[GGA-PBEsol] Ba2TiSnO6 (space group Amm2) (remark: without LO-TO splitting): highest optical phonon frequency at Γ = 687 cm⁻¹
[PET-OMAD-S+D3(BJ) (machine-learned potential)] tetragonal Ba2HfSe4 (barium hafnium selenide) (space group I4/mmm): E_f = -1.74 eV atom⁻¹